Ru(10$\bar{1}$1) surface reaction cyclo[CH(O)CH$_2$CH$_2$CHCHCH]* → 1,3-cyclohexadiene* + O*, chd: 1,3-cyclohexadiene; harmonic transition-state theory on rev-vdW-DF2 (remark: this method missed its lab check on barriers); log10(k$_f$/s⁻¹) at 200 °C: 9.0; log10(k$_f$/s⁻¹) at 300 °C: 9.8; log10(k$_f$/s⁻¹) at 400 °C: 10.5; log10 of the reverse rate coefficient in s⁻¹ per surface site at 300 °C, for unit coverages of the reacting species: 0.3
Mo(110) surface reaction step N(CH$_3$)$_2$(s) + CH$_3$OH(s) → HN(CH$_3$)$_2$(s) + CH$_3$O(s), with (s) denoting an adsorbed surface species; harmonic transition-state theory on optB88-vdW//rev-vdW-DF2 (remark: the same calculation in rev-vdW-DF2 missed its lab check on barriers); log10 of the forward rate constant in site⁻¹ s⁻¹ at 200 °C and unit coverages: 8.0; log10 of the forward rate constant in site⁻¹ s⁻¹ at 300 °C and unit coverages: 8.7; log10 of the forward rate constant in site⁻¹ s⁻¹ at 400 °C and unit coverages: 9.3; log10 of the reverse rate coefficient in s⁻¹ per surface site at 300 °C, for unit coverages of the reacting species: 2.3